the reaction cyclo[C(CH2CH3)(O)CCHCHCH]* → cyclo[C(CH2CH3)(O)CCCHCH]* + H* on Ru(10-15) was studied in rev-vdW-DF2 (remark: this method missed its lab check), where its barrier height from the adsorbed reactant to the transition state equals 0.47 eV.